Computed values

bare Ru(0001), reaction [C4H8S]H* + RuO4 → [C4H8S]ORuO2(OH)* at a full inhibitor layer of butanethiol (bound by BuSH → C4H9S* + ½ H2; 5.7 per nm²), 1.57 nm² cell, gas at 10 Pa by transition-state theory on optB88-vdW//r²SCAN+rVV10 (remark: not checked against measurements; each molecule is taken to wait as the bound ion; the adsorbed precursor is ionized, so this holds only at about one per cell; with estimated vibrations) → log10(net TOF / s⁻¹) at 350 °C, without competing reactions -1.7
a-HfO$_2$ (6.7 OH/nm²), tetrakis(dimethylamido)hafnium adsorbed on a full inhibitor layer of HCOOH (bound by HCOOH + OH* → CHO2* + H2O; 6.7 per nm²), 1.19 nm² surface unit cell by HSE06-D3(BJ)//r²SCAN+rVV10 (remark: not checked against measurements; one patch of a glass that a learned potential made) → molecular E$_{ads}$, negative for exothermic adsorption -1.24 eV
clean (100) surface of TiN, reaction MoCl5 → MoCl4* + Cl* at a full inhibitor layer of benzoic acid (bound by PhCOOH → C7H5O2* + ½ H2; 5.6 per nm²), less one molecule per cell,, supercell area 1.78 nm², p$_{gas}$ = 10 Pa by transition-state theory on optB88-vdW//r²SCAN+rVV10 (remark: not checked against measurements; each molecule is taken to wait as the bound ion; from a constrained structure, not a true saddle; the top may be a constrained point on the way into the layer; with estimated vibrations) → log k$_b$ (base 10, backward reaction, s⁻¹) at 400 °C -9.4, log10 of the reaction probability at 400 °C -17.8
clean (110) facet of W, reaction C4H11O3Si* + H2 → Si(nBu)(OH)3 + H* at a full inhibitor layer of butyltrihydroxysilane (bound by Si(nBu)(OH)3 → SiC4H11O3* + ½ H2; 5.4 per nm²), supercell area 1.48 nm², p$_{gas}$ = 10 Pa by transition-state theory on rev-vdW-DF2//r²SCAN+rVV10 (remark: r2SCAN+rVV10 missed its lab check on layers' densities and losses; a higher saddle may lie on the way; may be too slow, as its settled product isn't used) → log10(net TOF / s⁻¹) at 150 °C, without competing reactions -15.4, log10(net TOF / s⁻¹) at 250 °C, without competing reactions -11.9, log10(net TOF / s⁻¹) at 350 °C, without competing reactions -9.5, log10(net TOF / s⁻¹) at 450 °C, without competing reactions -7.8
amorphous SiO2 with 4.1 F per nm², reaction F* + MoOCl4 → Cl* + MoOFCl3, 1.45 nm² cell, gas at 10 Pa by transition-state theory on optB88-vdW//r²SCAN+rVV10 (remark: r2SCAN+rVV10 missed its lab check on sticking probabilities; a higher saddle may lie on the way; one patch of a glass that a learned potential made; the slab has a lower form) → Arrhenius activation energy of the surface reaction starting from the adsorbed state at 250 °C 1.34 eV, lg(k/s⁻¹) for the reaction starting from the adsorbed state, 250 °C -0.9, log k$_b$ (base 10, backward reaction, s⁻¹) at 250 °C 6.2, log10 of the reaction probability at 250 °C -10.6
a-MoO$_3$ with 4.1 OH/nm² (Mo native oxide model), MoO2Cl2 adsorbed on a full inhibitor layer of ethanol (bound by EtOH + OH* → C2H5O* + H2O; 3.4 per nm²), less one molecule per cell,, 1.46 nm² surface unit cell by transition-state theory on r²SCAN+rVV10 (remark: not checked against measurements; one patch of a glass that a learned potential made; with estimated vibrations) → E$_a$(molecular desorption, 400 °C) in the Arrhenius rate law 0.84 eV, log₁₀ of the Arrhenius prefactor for desorption of the intact molecule, in s⁻¹, at 400 °C 18.1, log10 of the rate coefficient for molecular desorption in s⁻¹ at 250 °C 10.0, log10 of the rate coefficient for molecular desorption in s⁻¹ at 400 °C 11.8, log10 of the rate coefficient for molecular desorption in s⁻¹ at 550 °C 13.0
silicon (100) surface, 2×1 dimer reconstruction, with one hydrogen atom on each dimer atom, reaction Si-H* + Mo(NtBu)2(NMe2)2 → Si-(Mo(NtBu)2(NMe2)2·H)* (Mo(NtBu)2(NMe2)2 = bis(tert-butylimido)bis(dimethylamido)molybdenum), supercell area 2.36 nm², p$_{gas}$ = 10 Pa by transition-state theory on r²SCAN+rVV10 (remark: this method missed its lab check on sticking probabilities; with estimated vibrations) → log10(A / s⁻¹) for the reaction from the adsorbed state at 250 °C 13.3, lg(k/s⁻¹) for the reaction starting from the adsorbed state, 250 °C 1.3
bare WC(0001), ending in W versus amorphous HfO2 with 6.7 OH per nm², initial uptake of MoO2Cl2 with no inhibitor, precursor at 10 Pa by transition-state theory on rev-vdW-DF2//r²SCAN+rVV10 (no better than guessing on published processes) (remark: this method missed its lab check on sticking probabilities; first steps on ideal surfaces, not a film's selectivity; one patch of a glass that a learned potential made; this approach missed its lab check on selectivity; uptake on WC(0001) may be too high) → decimal log of the ratio of uptake rates on WC(0001) and on HfO$_2$ at 250 °C 0.0, decimal log of the ratio of uptake rates on WC(0001) and on HfO$_2$ at 400 °C 0.1, decimal log of the ratio of uptake rates on WC(0001) and on HfO$_2$ at 550 °C 0.4
clean (110) surface of NiAl, reaction MoOCl4 → MoOCl3* + Cl*, 0.92 nm² surface unit cell by RPBE//r²SCAN+rVV10 (remark: r2SCAN+rVV10 missed its lab check on barriers) → ΔE‡ (from the adsorbed state) 0.05 eV, apparent barrier (transition state vs. separated reactants) -1.14 eV
hydroxylated m-ZrO$_2$($\bar{1}$11) with 4.5 bridging OH/nm², reaction O-H* + Ru(EtCp)(dmpd) → O-Ru(dmpd)* + EtCpH (Ru(EtCp)(dmpd) = (2,4-dimethylpentadienyl)(ethylcyclopentadienyl)ruthenium), supercell area 1.33 nm², p$_{gas}$ = 10 Pa by transition-state theory on ωB97M-V//r²SCAN+rVV10 (remark: r2SCAN+rVV10 missed its lab check on sticking probabilities; crowded by its periodic images) → log10(net TOF / s⁻¹) at 150 °C, without competing reactions -17.7, log10(net TOF / s⁻¹) at 250 °C, without competing reactions -13.4, log10(net TOF / s⁻¹) at 350 °C, without competing reactions -10.5, log10(net TOF / s⁻¹) at 450 °C, without competing reactions -8.8
a-Al$_2$O$_3$ (7.2 OH/nm²), reaction [C5H7O2]* + Hf(NMe2)4 → NMe2* + [C5H7O2]Hf(NMe2)3* (Hf(NMe2)4 = tetrakis(dimethylamido)hafnium) at a full inhibitor layer of acetylacetone (enol) (bound by Hacac + OH* → C5H7O2* + H2O; 3.6 per nm²), supercell area 1.11 nm², p$_{gas}$ = 10 Pa by transition-state theory on ωB97M-V//r²SCAN+rVV10 (remark: not checked against measurements; from a constrained structure, not a true saddle; one patch of a glass that a learned potential made; the slab has a lower form; the top may be a constrained point on the way into the layer; with estimated vibrations) → lg(k/s⁻¹) for the reaction starting from the adsorbed state, 250 °C -8.0
bare CoSi2(111), ending in a Si-Co-Si trilayer, MoCl5 adsorbed on a full inhibitor layer of butanethiol (bound by BuSH → C4H9S* + H*; 3.6 per nm²), less one molecule per cell,, 1.10 nm² cell by transition-state theory on r²SCAN+rVV10 (remark: not checked against measurements; with estimated vibrations) → E$_a$(molecular desorption, 400 °C) in the Arrhenius rate law 2.50 eV, log₁₀ of the Arrhenius prefactor for desorption of the intact molecule, in s⁻¹, at 400 °C 18.9, log10 of the rate coefficient for molecular desorption in s⁻¹ at 250 °C -5.2, log10 of the rate coefficient for molecular desorption in s⁻¹ at 400 °C 0.2, log10 of the rate coefficient for molecular desorption in s⁻¹ at 550 °C 3.5